First-principles data

Compound; Symmetry; Method; Result
C16H11NOS; Cc; r2SCAN; bandgap (r2SCAN, SOC not included) 2.43 eV
LaNiHf2N4; Cmcm; HSE06; highest Ni on-site moment magnitude within atom-centered spheres 0.90 Bohr magnetons
A-site-ordered spinel LiFeCr₄O₈; -; r²SCAN+U; highest zero-field quadrupole resonance frequency of the Cr nuclei 2.17 MHz
Ag₆AlF₈; P-3m1; r2SCAN; "N_4d(E_F) of Ag in states/(eV·Ag atom) 0.020; N_3p(E_F) of Al in states/(eV·Al atom) 0.017; N_2p(E_F) of F in states/(eV·F atom) 0.032"
Sc₅ZnIn₄; P4/mmm; r2SCAN; "log-log slope of magnetic moment versus volume 0.32; bulk modulus B 73.0 GPa"
BiSc₆S₄; Cmcm; r2SCAN; "width of the photon-energy range with hyperbolic dispersion 0.00 eV; interband ε_2 averaged over 800–2500 nm 38"
PtAu2Sn8; C2/m; r2SCAN; "color coordinate L* 90; CIELAB red-green coordinate a* 1; yellowness (b*) 0.00; metric chroma C*_ab 1"
Rb₄OICl; Cmcm; r²SCAN+SOC; "hole-band spin splitting 0.00 meV; VB spin-splitting coefficient α 0.00 eV Å; CB spin splitting 0.00 meV; spin-splitting parameter α of the conduction band 0.00 eV Å"
Mg₅Ag₄Al₄; I4/m; r2SCAN; "EFG V_zz (Ag) -1.48 ×10²¹ V/m²; Ag quadrupolar asymmetry parameter η_Q 0.32; EFG V_zz (Al) 1.14 ×10²¹ V/m²; Al quadrupolar asymmetry parameter η_Q 0.22; modulus of the aluminum nuclear quadrupole coupling e²Qq/h 4.02 MHz; highest zero-field quadrupole resonance frequency of the Al nuclei 1.20 MHz"
CuCo5O8; R-3m; r²SCAN+U; "number of 3d electrons per copper atom in filled states 8.9; VBM-referenced center of mass of the occupied Cu 3d partial DOS -3.69 eV; number of 3d electrons per cobalt atom in filled states 7.2; VBM-referenced center of mass of the occupied Co 3d partial DOS -2.58 eV; number of 2p electrons per oxygen atom in filled states 5.1; VBM-referenced center of mass of the occupied O 2p partial DOS -4.01 eV"
Pd₆Zn₂Bi; C2/m; r2SCAN; "ε″ (interband, 3 eV) 10; ε″ (interband, 5 eV) 6.9"
CsLiMnS₂; I-4m2; r²SCAN shifted to the HSE06 gap; "direct absorption onset at α = 1 μm⁻¹ 3.95 eV; calculated offset of the absorption onset above the band gap 0.49 eV; direct absorption onset at α = 10 μm⁻¹ 4.16 eV; absorption coefficient at 589 nm from direct transitions 0.00 per μm; theoretical maximum power conversion efficiency of a 0.5 μm thick solar cell from direct absorption 0.0 %"
Sc3Au2Zn9; Immm; r2SCAN; V/N 16.6 A^3/atom
LaNi₂Rh₃; P6/mmm; r2SCAN; "modulus of the nickel nuclear quadrupole coupling e²Qq/h 4.78 MHz; highest zero-field quadrupole resonance frequency of the Ni nuclei 2.39 MHz; EFG V_zz (Rh) -3.86 ×10²¹ V/m²; Rh quadrupolar asymmetry parameter η_Q 0.21"
YSbF₈; P2₁/m; r2SCAN; "EFG V_zz (Y) 8.32 ×10²¹ V/m²; Y quadrupolar asymmetry parameter η_Q 0.88; EFG V_zz (Sb) -6.61 ×10²¹ V/m²; Sb quadrupolar asymmetry parameter η_Q 0.36; modulus of the antimony nuclear quadrupole coupling e²Qq/h 86.8 MHz; highest zero-field quadrupole resonance frequency of the Sb nuclei 25.4 MHz"
AgCoF₄; C2/m; HSE06; calculated E_g 2.18 eV